First-principles data

crystal & symmetry & method & result \\
\hline
CuGeSiP$_3$ & #8 & r²SCAN & G-modulus 61 GPa; modulus of elasticity 150 GPa \\
ZrCo$_2$Si$_2$ & #139 & r²SCAN & magnetic moment per atom 0.0 μB/atom \\
AgAuZn2 & Fm-3m & r²SCAN & E$_{form}$ -0.2 eV/atom \\
Ca4MgAl2Si3O14 & P1 & HSE & computed energy gap 6.0 eV \\